Computed values

PET-OMat-S (machine-learned potential) predicts that V substituting for Nb in TaNbC2 (R-3m) (1 in 7) has a substitution energy of 0.43 eV.
PET-MAD-S 1.6 (machine-learned potential) gives Ge incorporated on the Al sublattice (Ge(Al)) (site 2 of 3) in monoclinic Ga4Al3As7 (Cm) (1 out of 6) a substitution energy of 1.36 eV.
MACE-MPA-0 (machine-learned potential) gives Ir incorporated on the Fe sublattice (Ir(Fe)) in pyrite iron disulphide (Pa-3) (1 out of 8) a substitution energy of 0.48 eV.
r2SCAN gives Nb incorporated on the vanadium sublattice (Nb(V)) in rhombohedral Ta2VB6 (R-3m) (1 out of 4) a substitution energy of -0.08 eV.